amorphous HfO2 with 6.7 OH per nm², reaction Ru(tmm)(CO)3 → Ru(tmm)(CO)2* + CO (Ru(tmm)(CO)3 = tricarbonyl(trimethylenemethane)ruthenium) at a full inhibitor layer of (dimethylamino)trimethylsilane (bound by SiMe3(NMe2) + H* → SiC3H9* + C2H7N; 2.5 per nm²), less one molecule per cell,, 1.19 nm² cell, gas at 10 Pa by transition-state theory on optB88-vdW//r2SCAN+rVV10 (remark: not checked against measurements; an unconfirmed saddle; one patch of a glass that a learned potential made; the top may be a constrained point on the way into the layer; with estimated vibrations) => log10 of the net rate per site in s⁻¹ at 150 °C, ignoring competing reactions -12.5, log10 of the net rate per site in s⁻¹ at 250 °C, ignoring competing reactions -10.2, log10 of the net rate per site in s⁻¹ at 350 °C, ignoring competing reactions -8.6
bare Cu(111) surface, reaction CoCp2 → Co(C5H5)* + C5H5* (CoCp2 = bis(cyclopentadienyl)cobalt) at a full inhibitor layer of butanethiol (bound by BuSH → C4H9S* + ½ H2; 6.1 per nm²), 1.48 nm² supercell, gas pressure 10 Pa by transition-state theory on rev-vdW-DF2//r2SCAN+rVV10 (remark: not checked against measurements; a surface atom is drawn up, over an unknown barrier; from a constrained structure, not a true saddle; the final products' energy is unknown; with estimated vibrations) => log10 of the net rate per site in s⁻¹ at 150 °C, ignoring competing reactions -35.3, log10 of the net rate per site in s⁻¹ at 250 °C, ignoring competing reactions -28.6, log10 of the net rate per site in s⁻¹ at 350 °C, ignoring competing reactions -23.9
amorphous SiO2 with 4.1×10¹⁴ OH/cm², reaction [C4H11O2Si]* + Ru(tmm)(CO)3 → [C4H11O2Si]Ru(tmm)(CO)2* + CO (Ru(tmm)(CO)3 = tricarbonyl(trimethylenemethane)ruthenium) at a full inhibitor layer of butyltrihydroxysilane (bound by Si(nBu)(OH)3 + H* → SiC4H11O2* + H2O; 2.8 per nm²), less one molecule per cell,, 1.45 nm² supercell, gas pressure 10 Pa by transition-state theory on optB88-vdW//r2SCAN+rVV10 (remark: not checked against measurements; from a constrained structure, not a true saddle; one patch of a glass that a learned potential made; the slab has a lower form; with estimated vibrations) => log10 of the net rate per site in s⁻¹ at 150 °C, ignoring competing reactions -12.5, log10 of the net rate per site in s⁻¹ at 250 °C, ignoring competing reactions -10.5, log10 of the net rate per site in s⁻¹ at 350 °C, ignoring competing reactions -9.0
bare W(110) surface, reaction [I]* + HfCl4 → Cl* + [I]HfCl3 at a full inhibitor layer of iodoethane (bound by EtI → C2H4* + I* + ½ H2; 2.7 per nm²), 1.48 nm² supercell, gas pressure 10 Pa by transition-state theory on rev-vdW-DF2//r2SCAN+rVV10 (remark: not checked against measurements; no saddle was found; the products lie above the transition state; with estimated vibrations) => log10 of the net rate per site in s⁻¹ at 150 °C, ignoring competing reactions -5.4, log10 of the net rate per site in s⁻¹ at 250 °C, ignoring competing reactions -3.5, log10 of the net rate per site in s⁻¹ at 350 °C, ignoring competing reactions -2.2
amorphous Al2O3 with 7.2×10¹⁴ OH/cm², reaction O-H* + HfCl4 → O-HfCl3* + HCl at a full inhibitor layer of aniline (bound by aniline + OH* → C6H6N* + H2O; 4.5 per nm²), less one molecule per cell,, 1.11 nm² supercell, gas pressure 10 Pa by transition-state theory on HSE06-D3(BJ)//r2SCAN+rVV10 (remark: not checked against measurements; a higher saddle may lie on the way; from a constrained structure, not a true saddle; one patch of a glass that a learned potential made; the slab has a lower form; with estimated vibrations) => log10 of the net rate per site in s⁻¹ at 150 °C, ignoring competing reactions 1.2, log10 of the net rate per site in s⁻¹ at 250 °C, ignoring competing reactions 3.4, log10 of the net rate per site in s⁻¹ at 350 °C, ignoring competing reactions 4.0
a-Si3N4 slab terminated by NH2 (4.3 nm⁻²) and NH (4.3 nm⁻²), reaction [C3H4F3S]* + MoO2Cl2 → Cl* + [C3H4F3S]MoO2Cl at a full inhibitor layer of CF3C2H4SH (bound by CF3C2H4SH + NH2* → C3H4SF3* + NH3; 3.4 per nm²), less one molecule per cell,, 1.16 nm² supercell, gas pressure 10 Pa by transition-state theory on r2SCAN+rVV10 (remark: not checked against measurements; a higher saddle may lie on the way; a lower path may exist; an unconfirmed saddle; its edge-sharing tetrahedra may be unusually reactive; one patch of a glass that a learned potential made; the by-product is still bonded; the reference layer relaxed to a lower form; the slab has a lower form; with estimated vibrations) => log10 of the net rate per site in s⁻¹ at 250 °C, ignoring competing reactions -8.4, log10 of the net rate per site in s⁻¹ at 400 °C, ignoring competing reactions -6.8, log10 of the net rate per site in s⁻¹ at 550 °C, ignoring competing reactions -5.7
wurtzite CoO(0001) with 5.7 bridging OH per nm² (a model of native cobalt oxide), reaction MoO2Cl2 → MoO2Cl* + Cl* at a full inhibitor layer of acetic acid (bound by AcOH + OH* → C2H3O2* + H2O; 5.7 per nm²), 1.40 nm² supercell, gas pressure 10 Pa by transition-state theory on optB88-vdW//r2SCAN+rVV10 (remark: not checked against measurements; from a constrained structure, not a true saddle; its electronic state is in doubt; other bonds change too; the product can fall back, so it assumes a further step that takes 1 s; this method nearly closes the oxide's gap; with estimated vibrations) => log10 of the net rate per site in s⁻¹ at 250 °C, ignoring competing reactions -18.1, log10 of the net rate per site in s⁻¹ at 400 °C, ignoring competing reactions -16.9, log10 of the net rate per site in s⁻¹ at 550 °C, ignoring competing reactions -16.2
clean TiN(100), reaction [C6H5S]* + Ru(tmm)(CO)3 → [C6H5S]Ru(tmm)(CO)2* + CO (Ru(tmm)(CO)3 = tricarbonyl(trimethylenemethane)ruthenium) at a full inhibitor layer of benzenethiol (bound by PhSH → C6H5S* + ½ H2; 2.8 per nm²), less one molecule per cell,, 1.78 nm² supercell, gas pressure 10 Pa by transition-state theory on optB88-vdW//r2SCAN+rVV10 (remark: not checked against measurements; an unconfirmed saddle; its electronic state is in doubt; with estimated vibrations) => log10 of the net rate per site in s⁻¹ at 150 °C, ignoring competing reactions -7.5, log10 of the net rate per site in s⁻¹ at 250 °C, ignoring competing reactions -6.5, log10 of the net rate per site in s⁻¹ at 350 °C, ignoring competing reactions -5.8
hydroxylated monoclinic ZrO2(-111), with 4.5 bridging OH per nm², reaction [C4H12NSi]* + Ru(EtCp)2 → EtCp* + [C4H12NSi]Ru(EtCp)* (Ru(EtCp)2 = bis(ethylcyclopentadienyl)ruthenium) at a full inhibitor layer of bis(dimethylamino)dimethylsilane (bound by SiMe2(NMe2)2 + H* → SiC4H12N* + C2H7N; 2.3 per nm²), 1.33 nm² cell, gas at 10 Pa by transition-state theory on rev-vdW-DF2//r2SCAN+rVV10 (remark: not checked against measurements; from a constrained structure, not a true saddle; the final products' energy is unknown; the reference layer relaxed to a lower form; with estimated vibrations) => log10 of the net rate per site in s⁻¹ at 150 °C, ignoring competing reactions -64.7, log10 of the net rate per site in s⁻¹ at 250 °C, ignoring competing reactions -52.7, log10 of the net rate per site in s⁻¹ at 350 °C, ignoring competing reactions -44.6
amorphous Si2N2O (1.7 NH2/nm², 3.4 OH/nm², 3.4 NH/nm²), reaction Ge2H6 → Ge2H5* + H* (with the H going to the surface's N or O, opening one of the surface's Si-N bonds), 1.18 nm² supercell, gas pressure 10 Pa by transition-state theory on HSE06-D3(BJ)//r2SCAN+rVV10 (remark: r2SCAN+rVV10 missed its lab check on sticking probabilities; an unconfirmed saddle; its edge-sharing tetrahedra may be unusually reactive; one patch of a glass that a learned potential made; the product can fall back, so it assumes a further step that takes 1 s; the saddle may be that of another motion; the slab has a lower form; with estimated vibrations) => log10 of the net rate per site in s⁻¹ at 150 °C, ignoring competing reactions -13.2, log10 of the net rate per site in s⁻¹ at 250 °C, ignoring competing reactions -12.7, log10 of the net rate per site in s⁻¹ at 350 °C, ignoring competing reactions -12.7, log10 of the net rate per site in s⁻¹ at 450 °C, ignoring competing reactions -12.7
bare Mo(110) surface, reaction MoO2Cl2 → MoOCl2* + O* at a full inhibitor layer of aniline (bound by aniline → C6H6N* + ½ H2; 2.6 per nm²), 1.54 nm² supercell, gas pressure 10 Pa by transition-state theory on optB88-vdW//r2SCAN+rVV10 (remark: not checked against measurements; the adsorbed precursor is ionized, so this holds only at about one per cell; the inhibitors move aside, over an unknown barrier; the product can fall back, so it assumes a further step that takes 1 s; with estimated vibrations) => log10 of the net rate per site in s⁻¹ at 250 °C, ignoring competing reactions -8.5, log10 of the net rate per site in s⁻¹ at 400 °C, ignoring competing reactions -9.8, log10 of the net rate per site in s⁻¹ at 550 °C, ignoring competing reactions -10.6
bare Ru(0001) surface, reaction RuCpEt(CO)2 → Ru(C5H5)Et(CO)* + CO* (RuCpEt(CO)2 = dicarbonyl(cyclopentadienyl)(ethyl)ruthenium) at a full inhibitor layer of acetic acid (bound by AcOH → C2H3O2* + ½ H2; 7.6 per nm²), less one molecule per cell,, 1.57 nm² supercell, gas pressure 10 Pa by transition-state theory on r2SCAN+rVV10 (remark: not checked against measurements; a structure isn't fully relaxed; from a constrained structure, not a true saddle; the final products' energy is unknown; with estimated vibrations) => log10 of the net rate per site in s⁻¹ at 150 °C, ignoring competing reactions -25.9, log10 of the net rate per site in s⁻¹ at 250 °C, ignoring competing reactions -21.5, log10 of the net rate per site in s⁻¹ at 350 °C, ignoring competing reactions -18.5
amorphous Ta2O5 with 4.7×10¹⁴ OH/cm², reaction [C2H3O2]H* + HfCl4 → [C2H3O2]HfCl3* + HCl at a full inhibitor layer of acetic acid (bound by AcOH + OH* → C2H3O2* + H2O; 3.9 per nm²), 1.27 nm² supercell, gas pressure 10 Pa by transition-state theory on HSE06-D3(BJ)//r2SCAN+rVV10 (remark: not checked against measurements; an unconfirmed saddle; one patch of a glass that a learned potential made; the slab has a lower form; with estimated vibrations) => log10 of the net rate per site in s⁻¹ at 150 °C, ignoring competing reactions -4.3, log10 of the net rate per site in s⁻¹ at 250 °C, ignoring competing reactions -1.0, log10 of the net rate per site in s⁻¹ at 350 °C, ignoring competing reactions 1.3
SiC (4H polytype, (0001) surface, one H bound to each top Si), reaction Si-H* + Hf(NMe2)4 → Si-Hf(NMe2)3* + HNMe2 (Hf(NMe2)4 = tetrakis(dimethylamido)hafnium), 0.98 nm² supercell, gas pressure 10 Pa by transition-state theory on ωB97M-V//r2SCAN+rVV10 (remark: r2SCAN+rVV10 missed its lab check on sticking probabilities; from a constrained structure, not a true saddle; on the hexagonally stacked one of this polytype's two terraces; with estimated vibrations) => log10 of the net rate per site in s⁻¹ at 150 °C, ignoring competing reactions -8.0, log10 of the net rate per site in s⁻¹ at 250 °C, ignoring competing reactions -7.5, log10 of the net rate per site in s⁻¹ at 350 °C, ignoring competing reactions -7.2, log10 of the net rate per site in s⁻¹ at 450 °C, ignoring competing reactions -6.9
Cu2O(100) with 5.6×10¹⁴ cm⁻² bridging OH (copper native oxide model), reaction HfCl4 → HfCl3* + Cl* at a full inhibitor layer of aniline (bound by aniline + OH* → C6H6N* + H2O; 4.2 per nm²), less one molecule per cell,, 1.43 nm² supercell, gas pressure 10 Pa by transition-state theory on HSE06-D3(BJ)//r2SCAN+rVV10 (remark: not checked against measurements; a lower path may exist; from a constrained structure, not a true saddle; the product can fall back, so it assumes a further step that takes 1 s; the top may be a constrained point on the way into the layer; with estimated vibrations) => log10 of the net rate per site in s⁻¹ at 150 °C, ignoring competing reactions 4.1, log10 of the net rate per site in s⁻¹ at 250 °C, ignoring competing reactions 4.1, log10 of the net rate per site in s⁻¹ at 350 °C, ignoring competing reactions 3.5
Si(100)-(2×1), with one H on each dimer atom, reaction RuCp2 → Ru(C5H5)* + C5H5* (with further changes of bonds, opening one of the surface's Si-Si bonds; RuCp2 = bis(cyclopentadienyl)ruthenium), 1.18 nm² cell, gas at 10 Pa by transition-state theory on optB88-vdW//r2SCAN+rVV10 (remark: r2SCAN+rVV10 missed its lab check on sticking probabilities; a higher saddle may lie on the way; other bonds change too; the product can fall back, so it assumes a further step that takes 1 s; the saddle covers only part of the step; with estimated vibrations) => log10 of the net rate per site in s⁻¹ at 150 °C, ignoring competing reactions -27.3, log10 of the net rate per site in s⁻¹ at 250 °C, ignoring competing reactions -24.5, log10 of the net rate per site in s⁻¹ at 350 °C, ignoring competing reactions -22.6, log10 of the net rate per site in s⁻¹ at 450 °C, ignoring competing reactions -21.2